DFT results

V<sub>2</sub>S [#129], 2D sheet, N = 3 layers by r²SCAN -> density of states within about 0.2 eV of the Fermi level 0.685 states/eV per atom
Rh<sub>2</sub>Au<sub>3</sub>Zn<sub>4</sub>(10-10) slab [#164], 14.8 Å thick film by GGA-PBEsol -> surface energy 1.65 J/m²
Ru<sub>2</sub>RhAl<sub>3</sub> [#164], neutral ruthenium vacancy, cell size N<sub>atoms</sub> = 36 by r2SCAN+D3(BJ)-ATM -> density of states within about 0.4 eV of the Fermi level 0.441 states/eV per atom
NaICl<sub>2</sub>(11-20) slab [#194], 10.9 Å thick film by HSEsol (remark: doubtful: it includes the strain energy of another functional's geometry) -> surface energy 0.10 J/m²
Ga4BP4Sb, (11-20) film, about 8 Å thick (on the ordered crystal's own axes) by r²SCAN -> calculated smallest direct gap 0.817 eV
CsInBr3 [P-1], (010) surface, 22.5 Å film by HISS -> electron affinity 2.65 eV
TaMoSe<sub>4</sub> [#8], 2D sheet, 1L by HSE12s+SOC (remark: doubtful: this k-mesh is coarse for a metal) -> electron affinity 5.31 eV
Sr<sub>2</sub>MnO<sub>3</sub>Cl(100) slab [#129], 5.8 Å thick film by HISS (remark: doubtful: this k-mesh is coarse for a metal) -> electron affinity 2.72 eV